Computed values

Formula  Symmetry  System  Method  Result
Sr2FeO3Cl  P4/nmm  +3% axial strain in the [110] direction  PET-OMat-S (machine-learned potential)  elastic strain energy 6.742 meV per atom; σ_uniaxial (tensile > 0) 4.356 GPa
YCuTe2  P3m1  +2.4% biaxial strain in the (10-10) plane  PBEsol  elastic strain energy 8.960 meV per atom; direction-averaged in-plane stress σip (positive for tension) 2.181 GPa
GeSi7  Amm2  +1% biaxial strain in the (100) plane  GFN1-xTB (tight binding)  elastic strain energy 2.267 meV per atom; direction-averaged in-plane stress σip (positive for tension) 1.611 GPa
In8TeSSe6  R3m  -3% biaxial strain in (0001), no Poisson relaxation  PET-OMat-S+D3(BJ) (machine-learned potential)  elastic strain energy 14.79 meV per atom; direction-averaged in-plane stress σip (positive for tension) -2.839 GPa
YSc2N3  I4/mmm  biaxially strained by +1.6% in the (001) plane  rev-vdW-DF2  elastic strain energy 7.472 meV per atom; direction-averaged in-plane stress σip (positive for tension) 5.833 GPa
cubic CdS  F-43m  uniaxial strain ∥ [001]: +2%, transverse dimensions constant  PBE+D3  elastic strain energy 2.229 meV per atom; σ_uniaxial (tensile > 0) 1.378 GPa
WIr3O8  R-3  biaxially strained by +2.4% in the (0001) plane  PET-OMAD-S (machine-learned potential)  elastic strain energy 10.40 meV per atom; direction-averaged in-plane stress σip (positive for tension) 6.611 GPa
In2AlGaO6  Cm  biaxially strained by -0.75% in the (001) plane  PBEsol  elastic strain energy 1.425 meV per atom; direction-averaged in-plane stress σip (positive for tension) -2.218 GPa